Simulation summary

Compound & Space group & Functional & Result \\
\hline
Sc4NiIn12 & Im-3m & r²SCAN & mean atoms-in-molecules (AIM) basin volume for Sc 13.8 Å3; mean atoms-in-molecules (AIM) basin volume for Ni 15.1 Å3; mean atoms-in-molecules (AIM) basin volume for In 25.5 Å3 \\
monoclinic Sr₃Ac₂UP₆ & C2/m & r2SCAN+rVV10 & mean atoms-in-molecules (AIM) basin volume for Sr 20.0 Å3; mean atoms-in-molecules (AIM) basin volume for Ac 25.6 Å3; mean atoms-in-molecules (AIM) basin volume for U 19.8 Å3; mean atoms-in-molecules (AIM) basin volume for P 34.8 Å3 \\
monoclinic Na₃GeSe₃ & P2₁/c & r2SCAN+rVV10 & mean atoms-in-molecules (AIM) basin volume for Na 10.3 Å3; mean atoms-in-molecules (AIM) basin volume for Ge 16.4 Å3; mean atoms-in-molecules (AIM) basin volume for Se 42.7 Å3 \\
cubic MgTaNi₄ & F4̄3m & r²SCAN & mean atoms-in-molecules (AIM) basin volume for Mg 5.1 Å3; mean atoms-in-molecules (AIM) basin volume for Ta 16.1 Å3; mean atoms-in-molecules (AIM) basin volume for Ni 13.4 Å3 \\
triclinic Cu₆OF₁₁ & P1 & r²SCAN & mean atoms-in-molecules (AIM) basin volume for Cu 8.8 Å3; mean atoms-in-molecules (AIM) basin volume for O 12.5 Å3; mean atoms-in-molecules (AIM) basin volume for F 12.3 Å3 \\
triclinic Ca(OH)I·4H₂O & P1̄ & r2SCAN+rVV10 & mean atoms-in-molecules (AIM) basin volume for Ca 12.0 Å3; mean atoms-in-molecules (AIM) basin volume for O 15.8 Å3; mean atoms-in-molecules (AIM) basin volume for H 2.1 Å3; mean atoms-in-molecules (AIM) basin volume for I 50.9 Å3 \\
Pd7AgGa2 & I4/mmm & r²SCAN & mean atoms-in-molecules (AIM) basin volume for Pd 17.4 Å3; mean atoms-in-molecules (AIM) basin volume for Ag 15.5 Å3; mean atoms-in-molecules (AIM) basin volume for Ga 11.2 Å3 \\
triclinic CuRu₂(P₂O₇)₂ & P1̄ & r²SCAN & mean atoms-in-molecules (AIM) basin volume for Cu 16.6 Å3; mean atoms-in-molecules (AIM) basin volume for Ru 11.4 Å3; mean atoms-in-molecules (AIM) basin volume for P 2.8 Å3; mean atoms-in-molecules (AIM) basin volume for O 14.5 Å3 \\
orthorhombic Ba₂Mg₃Zn₄ & Cmce & r²SCAN & mean atoms-in-molecules (AIM) basin volume for Ba 29.7 Å3; mean atoms-in-molecules (AIM) basin volume for Mg 13.0 Å3; mean atoms-in-molecules (AIM) basin volume for Zn 33.3 Å3 \\
Ni4AlSi3 & R3 & r²SCAN & mean atoms-in-molecules (AIM) basin volume for Ni 12.4 Å3; mean atoms-in-molecules (AIM) basin volume for Al 4.7 Å3; mean atoms-in-molecules (AIM) basin volume for Si 11.9 Å3 \\
tetragonal Au₄GaSnSb₂ & I4/mmm & r²SCAN & mean atoms-in-molecules (AIM) basin volume for Au 24.5 Å3; mean atoms-in-molecules (AIM) basin volume for Ga 15.9 Å3; mean atoms-in-molecules (AIM) basin volume for Sn 20.8 Å3; mean atoms-in-molecules (AIM) basin volume for Sb 21.8 Å3 \\
MgFeRhO4 & P4122 & r2SCAN+U & mean atoms-in-molecules (AIM) basin volume for Mg 4.4 Å3; mean atoms-in-molecules (AIM) basin volume for Fe 9.8 Å3; mean atoms-in-molecules (AIM) basin volume for Rh 11.5 Å3; mean atoms-in-molecules (AIM) basin volume for O 12.3 Å3 \\
monoclinic C₁₂H₁₄N₂O₂S₄ & P2₁/c & r2SCAN+rVV10 & mean atoms-in-molecules (AIM) basin volume for C 8.4 Å3; mean atoms-in-molecules (AIM) basin volume for H 6.8 Å3; mean atoms-in-molecules (AIM) basin volume for O 17.0 Å3; mean atoms-in-molecules (AIM) basin volume for N 10.1 Å3; mean atoms-in-molecules (AIM) basin volume for S 27.6 Å3 \\
trigonal LaCu₂InO₄ & P3̄m1 & r²SCAN & mean atoms-in-molecules (AIM) basin volume for La 18.2 Å3; mean atoms-in-molecules (AIM) basin volume for Cu 19.9 Å3; mean atoms-in-molecules (AIM) basin volume for In 13.8 Å3; mean atoms-in-molecules (AIM) basin volume for O 14.1 Å3 \\
orthorhombic LaMg₅Pt₂ & Immm & r²SCAN & mean atoms-in-molecules (AIM) basin volume for La 24.8 Å3; mean atoms-in-molecules (AIM) basin volume for Mg 10.1 Å3; mean atoms-in-molecules (AIM) basin volume for Pt 49.4 Å3 \\
monoclinic HfZrTiNi₂Pd₂As₄ & Pm & r²SCAN & mean atoms-in-molecules (AIM) basin volume for Hf 13.4 Å3; mean atoms-in-molecules (AIM) basin volume for Zr 13.5 Å3; mean atoms-in-molecules (AIM) basin volume for Ti 10.6 Å3; mean atoms-in-molecules (AIM) basin volume for Ni 12.5 Å3; mean atoms-in-molecules (AIM) basin volume for Pd 18.2 Å3; mean atoms-in-molecules (AIM) basin volume for As 20.6 Å3 \\
tetragonal Ta₄NiGa & I422 & r²SCAN & mean atoms-in-molecules (AIM) basin volume for Ta 16.6 Å3; mean atoms-in-molecules (AIM) basin volume for Ni 15.0 Å3; mean atoms-in-molecules (AIM) basin volume for Ga 15.5 Å3 \\
rhombohedral Sr₄Ca₃MnO₈ & R3̄m & r2SCAN+U & mean atoms-in-molecules (AIM) basin volume for Sr 16.1 Å3; mean atoms-in-molecules (AIM) basin volume for Ca 11.9 Å3; mean atoms-in-molecules (AIM) basin volume for Mn 12.0 Å3; mean atoms-in-molecules (AIM) basin volume for O 16.0 Å3 \\
Bi2O2Te & I4/mmm & r²SCAN & mean atoms-in-molecules (AIM) basin volume for Bi 19.8 Å3; mean atoms-in-molecules (AIM) basin volume for O 12.8 Å3; mean atoms-in-molecules (AIM) basin volume for Te 36.7 Å3 \\
monoclinic FeAs₂O₇ & C2 & r2SCAN+U & mean atoms-in-molecules (AIM) basin volume for Fe 6.9 Å3; mean atoms-in-molecules (AIM) basin volume for As 7.4 Å3; mean atoms-in-molecules (AIM) basin volume for O 14.4 Å3 \\
hexagonal RbRaBi & P6₃/mmc & r2SCAN+rVV10 & mean atoms-in-molecules (AIM) basin volume for Rb 30.7 Å3; mean atoms-in-molecules (AIM) basin volume for Ra 37.3 Å3; mean atoms-in-molecules (AIM) basin volume for Bi 64.2 Å3 \\
orthorhombic ZrAuZnGa & Pmmm & r²SCAN & mean atoms-in-molecules (AIM) basin volume for Zr 14.2 Å3; mean atoms-in-molecules (AIM) basin volume for Au 23.0 Å3; mean atoms-in-molecules (AIM) basin volume for Zn 14.7 Å3; mean atoms-in-molecules (AIM) basin volume for Ga 17.2 Å3 \\
triclinic Cr₄Rh₇Pt & P1̄ & r²SCAN & mean atoms-in-molecules (AIM) basin volume for Cr 10.3 Å3; mean atoms-in-molecules (AIM) basin volume for Rh 15.3 Å3; mean atoms-in-molecules (AIM) basin volume for Pt 16.5 Å3 \\
tetragonal BaMgNiGa₂ & P4/mmm & r²SCAN & mean atoms-in-molecules (AIM) basin volume for Ba 28.2 Å3; mean atoms-in-molecules (AIM) basin volume for Mg 9.7 Å3; mean atoms-in-molecules (AIM) basin volume for Ni 23.4 Å3; mean atoms-in-molecules (AIM) basin volume for Ga 24.1 Å3 \\
rhombohedral SrNi₃Zn₆ & R3m & r²SCAN & mean atoms-in-molecules (AIM) basin volume for Sr 16.8 Å3; mean atoms-in-molecules (AIM) basin volume for Ni 15.0 Å3; mean atoms-in-molecules (AIM) basin volume for Zn 15.2 Å3 \\
Nb3Mn8Fe & P3m1 & r²SCAN & mean atoms-in-molecules (AIM) basin volume for Nb 15.8 Å3; mean atoms-in-molecules (AIM) basin volume for Mn 13.4 Å3; mean atoms-in-molecules (AIM) basin volume for Fe 14.2 Å3 \\
Zr4PN2 & Cmcm & r²SCAN & mean atoms-in-molecules (AIM) basin volume for Zr 14.1 Å3; mean atoms-in-molecules (AIM) basin volume for P 22.7 Å3; mean atoms-in-molecules (AIM) basin volume for N 12.8 Å3 \\
tetragonal SrPt₂P₂ & P4/nmm & r²SCAN & mean atoms-in-molecules (AIM) basin volume for Sr 16.6 Å3; mean atoms-in-molecules (AIM) basin volume for Pt 20.6 Å3; mean atoms-in-molecules (AIM) basin volume for P 16.3 Å3 \\
tetragonal Pb₄Fe₃O₈Cl & P4/mmm & r2SCAN+U & mean atoms-in-molecules (AIM) basin volume for Pb 20.9 Å3; mean atoms-in-molecules (AIM) basin volume for Fe 8.1 Å3; mean atoms-in-molecules (AIM) basin volume for O 12.6 Å3; mean atoms-in-molecules (AIM) basin volume for Cl 28.2 Å3 \\
HfZr2Pd5 & Pbam & r²SCAN & mean atoms-in-molecules (AIM) basin volume for Hf 13.3 Å3; mean atoms-in-molecules (AIM) basin volume for Zr 13.6 Å3; mean atoms-in-molecules (AIM) basin volume for Pd 19.8 Å3 \\
monoclinic CsTlV₂O₆ & C2/c & r²SCAN & mean atoms-in-molecules (AIM) basin volume for Cs 34.7 Å3; mean atoms-in-molecules (AIM) basin volume for Tl 28.8 Å3; mean atoms-in-molecules (AIM) basin volume for V 7.9 Å3; mean atoms-in-molecules (AIM) basin volume for O 18.6 Å3 \\
hexagonal YAuIn & P6̄2m & r²SCAN & mean atoms-in-molecules (AIM) basin volume for Y 16.0 Å3; mean atoms-in-molecules (AIM) basin volume for Au 29.0 Å3; mean atoms-in-molecules (AIM) basin volume for In 23.3 Å3 \\